Calculated properties

[r2SCAN+rVV10] AlN(10-10), with one NH2 on each top Al and one H on each top N, band of the symmetric C-H stretch of CH3 bonded to Si (3 modes per cell) at the reacting site after the step N-H* + SiMe3(NMe2) → N-SiMe3* + HNMe2, 0.9 nm² cell (remark: not checked against measurements; the product may have lower forms): integrated IR absorption intensity per cell, polarised along the surface normal = 4.2 km/mol
[HSE06 on r2SCAN geometries] amorphous InGaZnO4 quenched at 3 K/ps, O atom (bonded to 2 In and 2 Ga; 2.98 Å from the defect) at interstitial H (charge +1; as a hydroxyl; nearest metals Ga at 2.5 Å, Ga at 2.5 Å, In at 2.7 Å, In at 2.7 Å and In at 3.0 Å) (remark: such values missed their lab check; a learned potential made the glass; the sign means little, as η is near 1): NQCC C_Q for ¹⁷O = 2.38 MHz
[PW6B95-D3(BJ)//ωB97X-D3(BJ)] gas-phase conversion of Ga(C2H5)3 to Ga(C2H5)2Cl via protonolysis by HCl with release of C2H6: H(products) − H(reactants) at 298 K = -166.8 kJ mol⁻¹
[r2SCAN ΔSCF] amorphous In-Ga-Zn oxide (In:Ga:Zn = 2:2:1), O atom (of a hydroxyl; neighbours Ga at 1.87 Å (which has 4 O), In at 2.21 Å (5 O); H at 0.978 Å; 0.98 Å from the defect) at interstitial H (charge -1; as a hydroxyl; nearest metals Ga at 2.5 Å, In at 2.7 Å, Ga at 3.2 Å, In at 3.2 Å and Ga at 3.5 Å) (remark: a learned potential made the glass; it may ionize in a larger cell; metals trap two of the electrons, and in HSE06 such forms are almost never as stable as charge +1; includes a lasting rearrangement of the glass; without the cell's charged background, about 0.2 eV higher per unit of positive charge): ΔBE(O 1s) relative to the O mean in the defect-free film = 1.57 eV
[transition-state theory on optB88-vdW//r2SCAN+rVV10] amorphous Si3N4 with 4.3 NH2 and 4.3 NH per nm², HfCl4 adsorbed on a full inhibitor layer of acetic acid (bound by AcOH + NH2* → C2H3O2* + NH3; 4.3 per nm²), less one molecule per cell,, 1.16 nm² cell, gas at 10 Pa (remark: not checked against measurements; one patch of a glass that a learned potential made; the slab has a lower form; with estimated vibrations): log10 of the equilibrium fractional coverage by the intact molecule at 250 °C, ignoring reactions = 0.0
[BEEF-vdW on rev-vdW-DF2 geometries] bare Co(0001), ordered monolayer of the thiol C11H24OS (R-SH → RS* + ½ H2, R = 11-hydroxyundecyl), 4.76 molecules per nm², 1 per cell (remark: this kind of calculation missed its lab check; such changes were mostly too negative): work function shift ΔΦ on coating = -2.37 eV
[r2SCAN+rVV10] Mo(110) (clean surface), reaction ZnEt2 → C4H9Zn* + H* (by C-H scission; ZnEt2 = diethylzinc), supercell area of 1.12 nm²: Bader charge of the reacting Mo atom at the transition state = 0.42 e, Bader charge of the reacting C atom at the transition state = -0.44 e, Bader charge of the reacting H atom at the transition state = -0.27 e
[HISS] near-interface Ge dangling bond with three Ge back-bonds at Al2O3/Ge(001), 0.7 Å into the Ge from interface 1, the upper (001) face of Ge against Al2O3, total charge +1, reaction: Ge-H → bare Ge + H in a nearby bond (remark: one path at one site in one model; the bonds that change differ from those named; an end point may not be fully relaxed; more than one step, with one saddle converged; not checked against measurements): energy of the transition state relative to the neutral passivated site alone and a hole at the valence edge of Ge = 0.89 eV
[HSE06+rVV10 on r2SCAN+rVV10 geometries] single Cr atom on free-standing monolayer 1H-MoSe2 with a V_MoSe6 vacancy complex (one Mo and its six Se neighbours missing) (remark: not checked against measurements; the empty opening is metastable; a trap on the path costs more to leave; assumes that the spin changes freely; leaving the opening costs more): barrier to cross the sheet from its landing position = 0.22 eV
[RPBE//r2SCAN+rVV10] Si(001)-2x1:Cl, reaction SiH4(g) + Cl* → H* + SiH3Cl(g) (exchange with a surface group; the two bonds swap partners) at a surface Ge atom next to Si, surface supercell of 2.36 nm² (remark: not checked against measurements; includes a rearrangement after desorption; other bonds change too): overall barrier height, largest energy difference between any state and a later, higher one, counting desorption = 2.05 eV
[transition-state theory on rev-vdW-DF2//r2SCAN+rVV10] amorphous SiO2 with 4.1 OH/nm², reaction Ru(chd)(CO)3 → Ru(chd)(CO)2* + CO (Ru(chd)(CO)3 = tricarbonyl(1,3-cyclohexadiene)ruthenium) at a full inhibitor layer of acetic acid (bound by AcOH + OH* → C2H3O2* + H2O; 3.4 per nm²), 1.45 nm² slab cell, gas phase at 10 Pa (remark: not checked against measurements; one patch of a glass that a learned potential made; the slab has a lower form; with estimated vibrations): log10(r_net / s⁻¹) per site at 150 °C, competing reactions neglected = -13.8, log10(r_net / s⁻¹) per site at 250 °C, competing reactions neglected = -11.2, log10(r_net / s⁻¹) per site at 350 °C, competing reactions neglected = -9.4
[harmonic transition-state theory on RPBE//rev-vdW-DF2] formation of AlH* and Me-amd* from AlH(Me-amd)* on the RhAl(110) surface terminated by aluminum and rhodium, Me-amd: N,N'-dimethylacetamidinate (remark: a much lower path may exist; DFT didn't follow the whole path): log10 k_fwd (s⁻¹) at 200 °C = -18.6, log10 k_fwd (s⁻¹) at 300 °C = -13.5, log10 k_fwd (s⁻¹) at 400 °C = -10.0, common logarithm of the rate constant of the back reaction in s⁻¹ per site, at 300 °C and unit coverages = 1.4